formula	system	theory	remark	isotropic component of the aluminum-27 hyperfine interaction [MHz]	b(²⁷Al) = (A_∥ − A_iso)/2 [MHz]
aluminum nitride AlN	Ge_{Al}–Zn_{Al}, charge +1, spin 1/2, about C1 symmetry, nucleus: Al with 4 N at 1.87 to 1.90 Å, 1.9 Å from the atom with the most spin, the higher in isotropic coupling's size of 2 such	hybrid DFT (HSE06)	the isotropic part lacks core polarization	-24.1	0.99